Computed values

At the hybrid DFT (HSE06) level, a Ca dopant on an As site (Ca_As) in alpha-As₂Se₃ (4e Wyckoff site, 3 Se neighbours, mean distance 2.42 Å) (remark: not checked against measurements) shows a lowest stable defect charge state of -1 e.

At the DD-RSH-CAM level, a Mo dopant on a Zr site (Mo_Zr) in zircon-type O₄SiZr (remark: the carriers may be the host's own; a charge may not be stable) shows a lowest stable defect charge state of -2 e.